1. Cd$_5$Hg$_3$S$_7$Se in R3m, No. 160: PBE unit-cell parameter a 4.237 Å, unit-cell edge length c 83.04 Å, mass density 5.661 g cm⁻³, average nearest-neighbour interatomic distance 2.586 Å, shortest S–neighbor distance in the first coordination shell 2.573 Å, longest S bond length in the first coordination shell 2.601 Å
2. NdOBr (neodymium oxide bromide) in Cmme, No. 67: PBEsol unit-cell parameter a 5.607 Å, cell length b 5.633 Å, unit-cell edge length c 7.492 Å, mass density 6.741 g cm⁻³, average nearest-neighbour interatomic distance 2.599 Å, shortest O–neighbor distance in the first coordination shell 2.311 Å
3. LiBSe$_2$ in Cm, No. 8, at p = 20 GPa: PBEsol unit-cell parameter a 6.498 Å, cell length b 3.111 Å, unit-cell edge length c 5.792 Å, mass density 5.303 g cm⁻³, average nearest-neighbour interatomic distance 1.998 Å, shortest Li–neighbor distance in the first coordination shell 2.349 Å
4. SrRuO$_3$ (monostrontium ruthenate) in Imma, No. 74, ε$_{biax}$ = -1.5% in the (001) plane: PBEsol unit-cell parameter a 5.404 Å, cell length b 7.660 Å, unit-cell edge length c 5.663 Å, mass density 6.706 g cm⁻³, average nearest-neighbour interatomic distance 2.063 Å, shortest Sr–neighbor distance in the first coordination shell 2.444 Å [measured: unstrained SrRuO3 (orthorhombic, Pnma): density 6.484 g/cm³]
5. In$_2$GaAlO$_6$ in P$\bar{6}$m2, No. 187, at p = 2 GPa: LDA unit-cell parameter a 3.249 Å, unit-cell edge length c 11.82 Å, mass density 6.489 g cm⁻³, average nearest-neighbour interatomic distance 1.937 Å, shortest Ga–neighbor distance in the first coordination shell 1.876 Å, longest Ga bond length in the first coordination shell 1.943 Å
6. Ru$_7$Co in Pmmm, No. 47, ε$_{biax}$ = +2.4% in the (001) plane: PBE unit-cell parameter a 2.747 Å, cell length b 3.858 Å, unit-cell edge length c 10.52 Å, mass density 11.41 g cm⁻³, average nearest-neighbour interatomic distance 2.595 Å, shortest Co–neighbor distance in the first coordination shell 2.569 Å
7. TiNbO$_4$ in P$\bar{4}$m2, No. 115: PBEsol unit-cell parameter a 3.448 Å, unit-cell edge length c 5.075 Å, mass density 5.636 g cm⁻³, average nearest-neighbour interatomic distance 1.959 Å, shortest Ti–neighbor distance in the first coordination shell 1.960 Å, longest Ti bond length in the first coordination shell 1.960 Å
8. ordered Cd$_{0.5}$Zn$_{0.5}$O in P3m1, No. 156, ε$_{biax}$ = -0.75% in the (0001) plane: PBEsol unit-cell parameter a 3.354 Å, unit-cell edge length c 5.678 Å, mass density 6.298 g cm⁻³, average nearest-neighbour interatomic distance 2.014 Å, shortest O–neighbor distance in the first coordination shell 1.936 Å, longest O bond length in the first coordination shell 2.192 Å